Calculated properties

compound & symmetry & system & method & remark & mean electron mass [m_e] \\
\hline
ZnBa$_{2}$F$_{6}$ & I4/mmm & (110) plane strained biaxially by -3%, remaining dimensions unchanged & DFT (PBEsol) & - & 0.57 \\
C$_{16}$H$_{4}$I$_{4}$N$_{4}$ & P$\bar{1}$ & - & DFT-LDA & doubtful & 5.31 \\
PbGeBr$_{4}$ & P2/m & - & optB88-vdW & - & 0.38 \\
Li2GeBr4 & I4/mmm & - & r²SCAN+rVV10 & - & 0.17 \\
CH$_{3}$F & P2$_{1}$/c & - & rVV10 & - & 1.07 \\
In$_{4}$Ga$_{3}$BN$_{8}$ & P3m1 & - & r2SCAN meta-GGA & - & 0.10 \\
ordered GeS$_{1.5}$Se$_{0.5}$ & Pm & - & revTPSS & doubtful: the gap is so narrow that the bands may be inverted & 0.41 \\
ZnAg$_{2}$SiSSe$_{3}$ & Cc & - & DFT (PBEsol) & - & 0.10 \\